DFT results

Formula, Space group, Method, Result
hexagonal Y2NiSb2, P6_3/mmc, r2SCAN meta-GGA, unscreened plasma energy of free electrons 1.79 eV; least unscreened plasma energy over polarisations 1.44 eV; lowest plasmon 15.41 eV; sunlight absorbed by an opaque piece 55 %; daylight through a 10 nm film 32 %; width of hyperbolic range 0.03 eV
orthorhombic FePd3, Imm2, r2SCAN meta-GGA, permittivity at 633 nm (ε1) -10; permittivity at 633 nm (ε2) 26
monoclinic LaCO, C2/m, r2SCAN meta-GGA, hydrostatic bulk modulus 88.7 GPa
orthorhombic Cs2Co3S4, Ibam, r2SCAN meta-GGA, quadrupole coupling size (S) 4.94 MHz; highest NQR line (S) 2.52 MHz